First-principles data

optB88-vdW//r2SCAN+rVV10 gives the reaction N-H* + MoO2Cl2 → N-MoO2Cl* + HCl at a full inhibitor layer of butanethiol (bound by BuSH + NH2* → C4H9S* + NH3; 3.4 per nm²), less one molecule per cell, on 2×1 reconstruction of Si(100) with one NH$_{2}$ and one H coadsorbed on each dimer and NH$_{2}$ at the same end of every dimer in a row (1.18 nm² surface unit cell) (remark: not checked against measurements) a reaction energy (from the separated reactants to the adsorbed products) of -0.15 eV and a reaction energy (from the separated reactants to the separated products) of 0.17 eV. transition-state theory on optB88-vdW//r2SCAN+rVV10 gives the reaction MoO2Cl2 → MoO2Cl2* (between the inhibitors) at a full inhibitor layer of 1-octanethiol (bound by OctSH → C8H17S* + ½ H2; 5.9 per nm²), less one molecule per cell, on clean (110) facet of Mo (1.54 nm² slab cell, gas phase at 10 Pa) (remark: not checked against measurements; from a constrained structure, not a true saddle; the reference layer relaxed to a lower form; the top may be a constrained point on the way into the layer; with estimated vibrations) a Arrhenius activation energy of the reaction from the adsorbed state (400 °C) of 0.46 eV, a log10 of the rate constant of the reaction from the adsorbed state in s⁻¹ (400 °C) of 8.7, a log10 of the reverse rate constant in s⁻¹ (400 °C) of -5.1 and a log10 of the reaction probability per collision (400 °C) of -3.1. optB88-vdW//r2SCAN+rVV10 gives the reaction Ru(tmm)(CO)3 → Ru(tmm)(CO)2* + CO* (and then CO leaves to the gas; Ru(tmm)(CO)3 = tricarbonyl(trimethylenemethane)ruthenium) on Cu(100), with half a layer of Cl in fourfold hollows (c(2×2)) (1.01 nm² cell) (remark: r2SCAN+rVV10 missed its lab check on barriers; a higher saddle may lie on the way) an activation barrier (from the adsorbed state) of 1.79 eV and a transition-state energy (relative to the separated reactants) of 1.23 eV. optB88-vdW//r2SCAN+rVV10 predicts that MoO2Cl2 adsorbed on a full inhibitor layer of butylphosphonic acid (bound by BuPO3H2 → PC4H10O3* + H*; 2.8 per nm²) on native cobalt oxide, modelled as wurtzite CoO(0001) with 5.7 bridging OH/nm² (1.40 nm² surface unit cell) (remark: not checked against measurements; includes a rearrangement of the surface; this method nearly closes the oxide's gap) has a molecular adsorption energy (negative if bound) of -1.24 eV. transition-state theory on r2SCAN+rVV10 gives the reaction RuCpEt(CO)2 → Ru(C5H5)Et(CO)* + CO* (RuCpEt(CO)2 = dicarbonyl(cyclopentadienyl)(ethyl)ruthenium) at a full inhibitor layer of bis(dimethylamino)dimethylsilane (bound by SiMe2(NMe2)2 → SiC4H12N* + C2H6N*; 1.1 per nm²), less one molecule per cell, on bare TiN(100) slab (1.78 nm² slab cell, gas phase at 10 Pa) (remark: not checked against measurements; an unconfirmed saddle; other bonds change too; with estimated vibrations) a log10 of the prefactor of the reaction from the adsorbed state in s⁻¹ (250 °C) of 13.1 and a log10 of the rate constant of the reaction from the adsorbed state in s⁻¹ (250 °C) of 8.5. transition-state theory on r2SCAN+rVV10 predicts that the reaction O-H* + MoO2Cl2 → O-MoO2Cl* + HCl at a full inhibitor layer of acetic acid (bound by AcOH + OH* → C2H3O2* + H2O; 4.1 per nm²), less one molecule per cell, on amorphous MoO$_{3}$ with an OH density of 4.1 nm⁻², as a model of native Mo oxide (1.46 nm² slab cell, gas phase at 10 Pa) (remark: not checked against measurements; a structure isn't fully relaxed; from a constrained structure, not a true saddle; one patch of a glass that a learned potential made; the reference layer relaxed to a lower form; with estimated vibrations) has a Arrhenius activation energy of the reaction from the adsorbed state (400 °C) of 0.44 eV, a log10 of the prefactor of the reaction from the adsorbed state in s⁻¹ (400 °C) of 13.2, a log10 of the rate constant of the reaction from the adsorbed state in s⁻¹ (400 °C) of 10.0 and a log10 of the reaction probability per collision (400 °C) of -3.5. transition-state theory on HSE06-D3(BJ)//r2SCAN+rVV10 gives the reaction [C6H5N]H* + Ru(EtCp)2 → [C6H5N]Ru(EtCp)* + EtCpH (Ru(EtCp)2 = bis(ethylcyclopentadienyl)ruthenium) at a full inhibitor layer of aniline (bound by aniline → C6H6N* + H*; 2.7 per nm²), less one molecule per cell, on bare amorphous Al2O3 (1.11 nm² cell, gas at 10 Pa) (remark: not checked against measurements; crowded by its periodic images; one patch of a glass that a learned potential made; with estimated vibrations) a Arrhenius activation energy of the reaction from the adsorbed state (250 °C) of 3.93 eV and a log10 of the rate constant of the reaction from the adsorbed state in s⁻¹ (250 °C) of -24.2. ωB97M-V//r2SCAN+rVV10 predicts that the reaction O-H* + MoF6 → O-MoF5* + HF (with that O pulled off the surface in the product's settled form) on amorphous InGaZnO$_{4}$ with 6.9 OH/nm² (1.16 nm² surface unit cell) (remark: not checked against measurements; one patch of a glass that a learned potential made; other bonds change too; the slab has a lower form) has a reaction energy (from the separated reactants to the adsorbed products) of -1.66 eV, a reaction energy (from the separated reactants to the separated products) of -0.78 eV and a desorption energy of the gaseous product of 0.88 eV.